Calculated properties

## SrMgSn (space group P4/nmm)
DFT (r2SCAN) results
spectral reflectance R(λ) at 450 nm: 54 %
spectral reflectance R(λ) at 550 nm: 58 %
spectral reflectance R(λ) at 633 nm: 51 %
spectral reflectance R(λ) at 650 nm: 51 %

## CuS (space group P63mc)
DFT (r2SCAN) results
spectral reflectance R(λ) at 450 nm: 17 %
spectral reflectance R(λ) at 550 nm: 75 %
spectral reflectance R(λ) at 633 nm: 86 %
spectral reflectance R(λ) at 650 nm: 87 %

## MgZn2Al (space group P4/mmm, #123)
DFT (r2SCAN) results
spectral reflectance R(λ) at 450 nm: 85 %
spectral reflectance R(λ) at 550 nm: 85 %
spectral reflectance R(λ) at 633 nm: 82 %
spectral reflectance R(λ) at 650 nm: 81 %

## CuSbTe3 (space group P2_1/m, #11)
r²SCAN+rVV10 results
spectral reflectance R(λ) at 450 nm: 52 %
spectral reflectance R(λ) at 550 nm: 54 %
spectral reflectance R(λ) at 633 nm: 52 %
spectral reflectance R(λ) at 650 nm: 52 %